Simulation summary

Compound; Symmetry; System; Functional; Result
MnP-type IrSi; Pnma; (010) surface, 6.5 Å film; DFT (r2SCAN); "avg. NN distance rNN 2.316 angstrom; distance between the top and bottom atomic planes of the slab 4.681 angstrom; smallest interatomic separation 2.307 angstrom"
VGe2(11-20) surface; P6222, hexagonal; 6.3 Å thick; DFT (r2SCAN); "avg. NN distance rNN 2.523 angstrom; distance between the top and bottom atomic planes of the slab 4.932 angstrom; smallest interatomic separation 2.499 angstrom"
YSc2InN4(110) surface; Imma, orthorhombic; 6.9 Å thick; DFT (r2SCAN); "avg. NN distance rNN 2.248 angstrom; distance between the top and bottom atomic planes of the slab 4.811 angstrom; smallest interatomic separation 2.130 angstrom"
NbPt; -; slab model of the (100) surface, thickness of about 9 Å, with substitution of the outermost Nb by Ta; DFT (PBEsol); "avg. NN distance rNN 2.721 angstrom; thickness excluding van der Waals radii 6.948 angstrom; first-neighbor distance from a substitutional site to the film's host atoms 2.732 angstrom"